Calculated properties

At the r2SCAN+rVV10 level, an InHgPSe(11-20) slab (R3m, #160) (InHgPSe-terminated, with InHgPSe beneath, from the bulk band edges) shows an ionization potential (IP) of 5.39 eV. According to r²SCAN, the (110) surface of FeN (F-43m) (ending in FeN over FeN, from the bulk band edges) has a conduction band minimum below the vacuum level of 4.22 eV.